Mo incorporated on the Ga sublattice in GaN (defect charge +1, spin magnetic moment 2 μB) was studied in r2SCAN, where its Mo displacement from the ideal lattice site equals 0.08 Å.